Calculated properties

Within r2SCAN molecular dynamics, the recoil ejection of TiCl from the surface of initially bare TiN(100), then modified (added Cl: 8.4 per nm²) (kick along the outward normal to the group TiCl as a whole, which has 5 Ti-N bonds to the surface and whose Ti lies 2.21 Å below the highest atom, 0.71 nm² cell at 0 K, one trajectory after a recoil of 10.87 eV) is found to have a m(TiCl) within the atomic spheres at t = 10.25 fs of 0.00 Bohr magnetons, a m(TiCl) within the atomic spheres at t = 21.51 fs of 0.69 Bohr magnetons, a m(TiCl) within the atomic spheres at t = 33.32 fs of 1.03 Bohr magnetons, a m(TiCl) within the atomic spheres at t = 46.19 fs of 1.44 Bohr magnetons, a m(TiCl) within the atomic spheres at t = 60.48 fs of 1.64 Bohr magnetons and a m(TiCl) within the atomic spheres at t = 74.55 fs of 1.64 Bohr magnetons.